Simulation summary

Crystal; Symmetry; Method; Elastic constant C11 [GPa]; Elastic constant C12 [GPa]; Elastic constant C13 [GPa]; Elastic constant C22 [GPa]; Elastic constant C23 [GPa]; Elastic constant C33 [GPa]
orthorhombic La-Cu-Ga compound LaCuGa₂; Cmmm; DFT (r2SCAN); 157; 58.8; 39.4; 135; 70.2; 121